Simulation summary

MgSiO₃ (amorphous), one Ne atom by transition-state theory on r²SCAN on r²SCAN+rVV10 geometries (remark: not checked against measurements; a learned potential made the glass; uncertain by an order of magnitude or more; a real film may be far more permeable; in some cells counted from a lower form of the glass) -> dilute-gas permeability at 25 °C (log10 of the value in mol/(m s Pa), median of 5 cells) -43.7, dilute-gas permeability at 200 °C (log10 of the value in mol/(m s Pa), median of 5 cells) -32.6, dilute-gas permeability at 400 °C (log10 of the value in mol/(m s Pa), median of 5 cells) -27.0, dilute-gas permeability at 900 °C (log10 of the value in mol/(m s Pa), median of 5 cells) -21.3
amorphous Nb2O5, one H2O molecule by transition-state theory on r²SCAN on r²SCAN+rVV10 geometries (remark: not checked against measurements; a learned potential made the glass; for the intact gas, which may also react with the glass; uncertain by an order of magnitude or more; a real film may be far more permeable; in some cells one of the path's saddles is unconfirmed, so the barrier may be too low, or a lower path may be missing, or what the saddle joins is unconfirmed, or the barrier is only a lower bound for its path, or the energy may include a settling of the glass) -> dilute-gas permeability at 200 °C (log10 of the value in mol/(m s Pa), median of 5 cells) -20.1, dilute-gas permeability at 400 °C (log10 of the value in mol/(m s Pa), median of 5 cells) -18.8